1. ClNNb in Pmmn: r2SCAN contrast of the reflectance between polarisations at 633 nm 75 points, mean ε2 of the transitions between bands from 800 to 2500 nm 3.3, mean absorption of a small sphere in water from 700 to 1350 nm 3.2 μm² per μm³, mean absorption of a small sphere in water from 400 to 700 nm 20.8 μm² per μm³
2. AgInMg2S4 in Cm: r2SCAN formation energy -1.09 eV/atom
3. Ba2HfTaO6 in Fm-3m: G₀W₀@r2SCAN narrowing of the bands at the Fermi level by G0W0 from r2SCAN 8 %, occupied bandwidth by G0W0 from r2SCAN 0.65 eV, quasiparticle weight Z at the Fermi level by G0W0 from r2SCAN 0.63
4. ordered GeSe0.5S0.5 in Pmn21: r2SCAN+rVV10 bulk modulus 30 GPa
5. O6TiV2 in C2/m: r2SCAN+U density 3.90 g/cm³, energy above competing phases 8 meV/atom
6. Ca3F2O12Ta4 in R-3m: r2SCAN density 6.30 g/cm³, energy above competing phases 21 meV/atom, cohesive energy 6.93 eV/atom
7. Cs2CuSTe3V in P-1: HSE06 calculated band gap 1.54 eV
8. Ge2O6Sn in Pbcn: HSE06 volume 9.9 Å³/atom
9. AlCo4LiO8 in F-43m, temperature: 300, grain: 20, mass of: Li, mass: 28.0: Boltzmann equation in r2SCAN+U, with Li's mass set to 28 share of the lattice thermal conductivity that is tunnelling between modes at 300 K by the Boltzmann equation in r2SCAN+U, with one element's mass changed 1.00 %, share of the heat-carrying phonons' scattering that is by four-phonon collisions at 300 K by the Boltzmann equation in r2SCAN+U, with one element's mass changed 3.0 %, free path beyond which half of the heat is carried at 300 K by the Boltzmann equation in r2SCAN+U, with one element's mass changed 230.4 nm, lattice thermal conductivity along a at 300 K by the Boltzmann equation in r2SCAN+U, with one element's mass changed 66.34 W/(m K), lattice thermal conductivity along b at 300 K by the Boltzmann equation in r2SCAN+U, with one element's mass changed 66.34 W/(m K), lattice thermal conductivity along c at 300 K by the Boltzmann equation in r2SCAN+U, with one element's mass changed 66.34 W/(m K)
10. ordered Sn0.5Ge0.5Se in R3m: r2SCAN volume 27.6 Å³/atom
11. Ca2N2Sc in P-3m1: r2SCAN density 2.84 g/cm³, energy above competing phases 85 meV/atom, cohesive energy 4.88 eV/atom, states at Fermi level 0.13 per eV per atom
12. MgO4PtSr in Pnma: r2SCAN bulk modulus 117 GPa
13. P2Si in Pnnm: r2SCAN formation energy -0.11 eV/atom
14. Ti6PtPb in P-4m2: r2SCAN density 8.36 g/cm³, energy above competing phases 28 meV/atom, cohesive energy 4.99 eV/atom, states at Fermi level 0.68 per eV per atom
15. Zn8CrSn3O2N10 in Pc: r2SCAN density 6.09 g/cm³, energy above competing phases 34 meV/atom, cohesive energy 3.63 eV/atom
16. AgH2InP2Sr2 in P21/m: r2SCAN formation energy -0.65 eV/atom
17. Br4CsGa2LiS2(1-10) slab in P1: r2SCAN surface energy 0.21 J/m2
18. GaGd3O6 in Cmc21: r2SCAN free path beyond which half of the heat is carried at 300 K by the Boltzmann equation in r2SCAN 65.3 nm, share of the heat-carrying phonons' scattering that is by four-phonon collisions at 300 K by the Boltzmann equation in r2SCAN 5.6 %, ratio of the lattice thermal conductivity to the linear expansion at 300 K in r2SCAN 0.58 MW/m
19. Co4S3Sn6Te3 in R3: HSE06 calculated band gap 0.97 eV
20. Mg3P2(01-11) slab in P-3m1: r2SCAN ionization energy 3.97 eV
21. SnTe3Zr in Pnma: HSE06 calculated band gap 0.65 eV
22. AlLaO6Te(2-1-12) slab in P312: r2SCAN ionization energy 6.80 eV
23. S3TaTl in Pnma, temperature: 600, bands: hse06, carriers: electrons, doping: 19: strained cells' levels (r2SCAN, without spin-orbit coupling) electrons' deformation potential 1.9 eV
24. In3O6Sn in Ia-3: r2SCAN net magnetic moment 0.00 μB/atom
25. F4InOTa in P4/mmm: HSE06 calculated least direct gap 4.88 eV, calculated band gap with spin-orbit coupling 4.24 eV, density 4.83 g/cm³, energy above competing phases 11 meV/atom
26. BaCaO7V2 in Pnma: the Bethe-Salpeter equation (on r2SCAN's bands) binding energy of the lowest singlet exciton by the Bethe-Salpeter equation 1.948 eV, height of the lowest singlet exciton above the lowest triplet 327.7 meV, separation of the lowest singlet from the first that isn't dark 0.000 meV
27. BeMnO2 in I-42d, temperature: 300: Boltzmann equation in r2SCAN+U (remark: without scattering by spins) mean lattice thermal conductivity at 300 K by the Boltzmann equation in r2SCAN+U 22.90 W/(m K), lattice thermal conductivity in r2SCAN+U at 300 K in the worst direction 19.7 W/(m K), ratio of the best direction's lattice thermal conductivity to the worst's at 300 K by the Boltzmann equation in r2SCAN+U 1.24
28. Al8Li4N16Nb3V in P21: r2SCAN shear modulus 77 GPa, Young's modulus 196 GPa
29. Ca2Ge4Mg3Pb2S16Tl2 in I-42d: HSE06 formation energy -0.94 eV/atom
30. MoO3 in P21: HSE06 calculated band gap 2.82 eV; vs experiment: MoO3 (Pnma): optical gap = 3.05 eV
31. ZnAlSiN3 in Cm: r2SCAN electronic permittivity by r2SCAN 4.67
32. N2Ti in I4/mmm: r2SCAN net magnetic moment 0.00 μB/atom